| Crystal | Space group | System | Theory | Remark | Result |
|---|---|---|---|---|---|
| N vacancy near the interface of pseudomorphic Al0.25Ga0.75N on GaN(0001) | - | 0.9 Å into the GaN from interface 2, the N face, (000-1), of GaN against Al0.25Ga0.75N, at a site bonded to 1 Al + 3 Ga | DFT-HSE06 | one site in one model; this method missed its lab check; includes rebonding | mass-weighted atomic displacement on charge capture or emission, ΔQ (+3/+1) 7.4 amu^½ Å |
| β-Si3N4(0001) slab terminated by 6.0 NH2 and 6.0 NH per square nanometer of surface | - | Hf atom (in C6H19HfN4; bonded to 3 N, and to 2 N of the surface) of the adsorbed product of the step N-Hf(NEtMe)3* + N2H4 → N-Hf(NEtMe)2(NHNH2)* + HNEtMe (earlier: Hf(NEtMe)4 binds at N-H and loses NEtMe as HNEtMe), coverage 0.67 per nm² | r2SCAN on r2SCAN+rVV10 geometries | the product may have lower forms | Bader atomic charge q(Hf) in the electronic ground state 2.40 e; q_Bader(Hf) with the core hole (hole charge included) 2.40 e; number of electrons gained by the adsorbate on core-hole formation from Bader analysis, which overestimates the charge transfer 0.35 |
| LuAgSn | P63mc | r2SCAN structure | DFT-HSE06 | - | average Fermi velocity 7.00 ×10⁵ m/s |
| the reaction CH2CH* → C2H2* + H* on Al/Ni-terminated NiAl(110) | - | - | rev-vdW-DF2 | not checked against measurements | reaction energy for separately adsorbed reactants and products -0.33 eV |
| slab model of the monoclinic Hf0.5Zr0.5O2 (001) surface (P21/c, free-standing, 6 cation layers) | - | Hf and Zr in alternate planes, with 1 × (O replaced by NH) on each face per 27 Å² cell | r2SCAN+rVV10 | not checked against measurements; sensitive to the arrangement of H | avg. bond length (cation layer no. 1 from the higher-vacuum-level surface) 2.082 Å; avg. bond length (cation layer no. 2 from the higher-vacuum-level surface) 2.127 Å; avg. bond length (cation layer no. 3 from the higher-vacuum-level surface) 2.130 Å; avg. bond length (cation layer no. 4 from the higher-vacuum-level surface) 2.130 Å; avg. bond length (cation layer no. 5 from the higher-vacuum-level surface) 2.124 Å; avg. bond length (cation layer no. 6 from the higher-vacuum-level surface) 2.080 Å |
| gas-phase ion-pair formation e⁻ + AlH(OtBu) → AlH⁻ + OtBu⁺ (rearranged) + e⁻ | - | - | ωB97M-V//ωB97X-D3(BJ) | not checked against measurements | thermodynamic threshold energy at 0 K 9.11 eV |
| CCH2CHC* + O* → CCHCHC* + OH* on Ir(211) | - | - | RPBE//rev-vdW-DF2 | - | transition-state energy relative to the separately adsorbed reactants 1.54 eV |
| the gas-phase dissociative ionization e⁻ + Mo(NtBu)2(NH2)2 → Mo(NtBu)2(NH2)⁺ + NH2 + 2 e⁻ | - | - | PBE0-D3(BJ)//ωB97X-D3(BJ) | not checked against measurements | thermodynamic threshold energy at 0 K 10.10 eV |
| a-InGaZnO4 model prepared by cooling at 3 K/ps | - | Ga atom (bonded to 4 O at 1.84 to 1.88 Å), defect-free, quenched sample 2 | r2SCAN with semicore states | such values missed their lab check; a learned potential made the glass | ⁷¹Ga C_Q -14.2 MHz |
| the reaction SiH2N(C(CH3)(NCH3))(CH3)* → Me-amd* + SiH2* on Si-terminated CoSi2(111) | - | Me-amd: N,N'-dimethylacetamidinate | optB88-vdW//rev-vdW-DF2 | the same calculation in rev-vdW-DF2 missed its lab check | intrinsic activation energy of the surface step, from the adsorbed reactant 0.81 eV |
| gas-phase dissociative ionization e⁻ + SiBr(OMe)3 → Si(OMe)3⁺ + Br + 2 e⁻ | - | - | B2GP-PLYP-D3(BJ)//ωB97X-D3(BJ) | not checked against measurements | thermodynamic threshold energy at 0 K 10.36 eV |
| CH3C(O)OOH + GeF(GeH3)3 → CH3COOH + GeF(GeH3)2(OGeH3) (in water) | - | undissociated molecules at 1 mol/L in pure water, no explicit solvent | LC-ωPBE-D3(BJ)/SMD//B3LYP-D4 | checked against only a few measurements | free-energy change ΔG from reactants to products at 25 °C -368.1 kJ mol⁻¹ |
| an extra Al atom in amorphous ZrSiO4 | - | charge +1, mean over cells | DD-PBE0 on r2SCAN geometries | not checked against measurements; a learned potential made the glass; charge or spin leaves the guest in some cells; an electronic state is unsure | migration barrier over 10 Å from the lowest-energy site 3.70 eV |
| amorphous In-Zn oxide (In:Zn = 1:1) | - | Zn atom (bonded to 4 O; 3.80 Å from the defect) at interstitial H (charge -1; as H on metal; nearest metals In at 1.7 Å, In at 1.9 Å, In at 2.7 Å, In at 2.8 Å and In at 3.4 Å) | LAK on r2SCAN geometries | such values missed their lab check; a learned potential made the glass; usually not the lowest form at this charge; the sign means little, as η is near 1 | nuclear quadrupole coupling constant C_Q of ⁶⁷Zn -27.0 MHz |
| NiCl2(10-14) | - | reaction Ni(NMe3)* + NMe3(g) → Ni(NMe3)2* at a top Ni atom (originally bonded to 5 Cl), 1.44 nm² cell | rev-vdW-DF2//r2SCAN+rVV10 | not checked against measurements | reaction energy of ligand uptake 0.23 eV |
| bond scission in a free Ir(O2CH) molecule yielding Ir and O2CH | - | - | PBE0-D3(BJ)//ωB97X-D3(BJ) | not checked against measurements; a ground state's spin is unsure | bond dissociation energy (BDE) at 0 K 2.99 eV |
| wurtzite GaN | P63mc | complex of a B substitutional on Ga and a B substitutional on Ga, charge +1, spin 1/2, about C1 symmetry, nucleus: Ga with 4 N at 1.93 to 1.99 Å, 4.36 Å from the atom with the most spin | PBEsol on HSE06 geometries | the isotropic part lacks core polarization | gallium-69 contact hyperfine constant 37.0 MHz; ⁶⁹Ga anisotropic hyperfine parameter b (A∥ = a + 2b) 9.61 MHz |
| aqueous conversion of [Ce(HO2)2(H2O)5]²⁺ (distorted tricapped trigonal prismatic, singlet, ligand bound by 2 O and 2 OH, protonated at coordinated O ×2) to [Ce(HO2)2(H2O)4]²⁺ (dodecahedral, singlet, ligand bound by 2 O and 2 OH, protonated at coordinated O ×2) | - | balanced by liquid water; ligand, in any protonation state: peroxide | PBE0-D3(BJ)/SMD//B3LYP-D4 with no outer waters | not checked against measurements | standard Gibbs energy change at 25 °C -4.1 kJ mol⁻¹ |
| adsorbed Mo[N(CH3)2]2 on the silicon-terminated (110) surface of Mo3Si | - | - | rev-vdW-DF2 | this method missed its lab check | formation energy w.r.t. Mo(s) + CH4(g) + NH3(g) + H2(g) 2.35 eV |
| reaction Al(C2H5)3* → Al(C2H5)2* + C2H5* on Al-terminated RuAl(100) precovered with 1.9 tmm per nm² | - | 1.07 nm² cell, tmm: trimethylenemethane | harmonic transition-state theory on optB88-vdW//rev-vdW-DF2 | the same calculation in rev-vdW-DF2 missed its lab check on clean surfaces' barriers; the barrier may be too high, as the path starts above the reactants' lowest state; may be too fast, as any rise to the separated fragments isn't counted | log10(kf/s⁻¹) at 200 °C 1.9; log10(kf/s⁻¹) at 300 °C 3.9; log10(kf/s⁻¹) at 400 °C 5.2; log10 of the reactive sticking coefficient at 300 °C, neglecting site blocking by the layer -2.0 |
| single gas-phase pair of neutral Co and Nb atoms | - | lowest electronic state found, relative to the separate atoms | scalar-relativistic LDA | not checked against measurements | interaction energy at a separation of 2 Å -4.937 eV |
| WSi2 | - | surface step with line direction [1-11] on the (110) plane, C11b structure, unreconstructed, one layer high, from the vicinal (3 2 -1) surface with terraces 9.8 Å wide, lowest-energy edge termination in PBEsol at midway chemical potentials, whose least coordinated atom is Si with 5 neighbours, stoichiometric | DFT-PBEsol | such dipoles came out smaller than the few measured ones | dipole moment per step-edge period μ_step (positive for a work function decrease) -0.171 D |
| polar orthorhombic (Pca21) HfO2 with Te on 3.12% of the cation sites | - | stress-free, one quasi-random Hf31TeO64 cell, single domain, axis 1 the long one and 3 along the polarization as counted from fluorite | r2SCAN+rVV10 | not checked against measurements | elastic stiffness constant C44 98 GPa; elastic stiffness constant C55 99 GPa; elastic stiffness constant C66 137 GPa |
| tetragonal ZrO2 | - | Mg substitutional on Zr | DFT-r2SCAN | - | nearest-neighbor Mg-O distance (charge state +2) 2.03 Å; Δr(Mg) from the lattice site, q = +2 0.27 Å; nearest-neighbor Mg-O distance (charge state 0) 1.98 Å; Δr(Mg) from the lattice site, q = 0 0.31 Å |
| the gas-phase reaction Mo(N(CH3)2)4 → MoH(N(CH3)2)3 + CH3NCH2 | - | - | CCSD(T)//PBE0-D3(BJ) | the same calculation in ωB97M-V missed its lab check on main-group barriers; the saddle lies below the separated products; the products need a change of spin | activation enthalpy at 298 K (one step) 106.8 kJ mol⁻¹ |
| diamond cubic Si | Fd-3m | substitutional Tc, charge 0, spin 1/2, about D2d symmetry, nucleus: Si with 4 Si at 2.35 to 2.36 Å, 3.87 Å from the atom with the most spin, mean of 8 alike | DD-PBE0 on HSE06 geometries | the isotropic part lacks core polarization | Fermi-contact hyperfine coupling a for silicon-29 -2.93 MHz; anisotropic ²⁹Si hyperfine constant b (A∥ = a + 2b) -0.77 MHz |
| Si dangling bond backed by two C and one N near the nitrided SiO₂/4H-SiC(11-20) interface | - | 0.6 Å into the 4H-SiC from interface 1, total charge 0, reaction: Si• + HCl → Si-Cl + H | HISS | one path at one site in one model; the start is hardly a minimum; the reactants have a lower arrangement; not checked against measurements | forward activation energy 0.01 eV |
| perovskite compound SrZrO3 | - | (111) film at -2% biaxial strain, space group P21/c, pseudocubic axes a ≤ b ≤ c, single domain at 0 K and fixed strain | DFT (LDA) | not checked against measurements | large-signal εr (E ⊥ film plane, ±1 MV/cm) 31.4; P(1 MV/cm) − P(0) along the film normal 2.69 μC cm⁻²; energy-storage density W at 1 MV/cm normal to the film 1.35 J/cm³ |
| gas-phase formation of Ta(SiH3)(CH3)3Cl and HCl from Ta(CH3)3Cl2 and SiH4 by silylation | - | - | PW6B95-D3(BJ)//ωB97X-D3(BJ) | not checked against measurements | enthalpy of reaction at 298 K 178.0 kJ mol⁻¹ |
| CuAl2 | I4/mcm | Mo substitutional on Al | r2SCAN + defect scattering theory | not checked against measurements | direction-averaged residual resistivity per atomic percent in the dilute limit 19.2 μΩ cm per at.%; a-axis residual resistivity per atomic percent in the dilute limit 20.6 μΩ cm per at.%; c-axis residual resistivity per atomic percent in the dilute limit 16.4 μΩ cm per at.% |
| Co/Si-terminated CoSi(100): SiH3OC(CH3)(CHC(CH3)(O))* -> SiH2OC(CH3)(CHC(CH3)(O))* + H* | - | - | harmonic transition-state theory on r2SCAN+rVV10//rev-vdW-DF2 | the same calculation in rev-vdW-DF2 missed its lab check on barriers; it probably has a faster way to split; the slab's lower magnetic state isn't used | log10(k_rev/s⁻¹) at 300 °C, per site at unit coverages 7.7; log10 of the reaction probability per gas-surface collision at 300 °C 0.0 |
| O-vacancy defect with NH added, near the a-HfO2/a-InGaZn4O7 heterointerface | - | 0.2 Å into the amorphous HfO2 from interface 1 | DFT-HSE06 | one site in one model; the passivant doesn't stay bonded at the defect | net spin moment, q = +4 0.00 μ_B |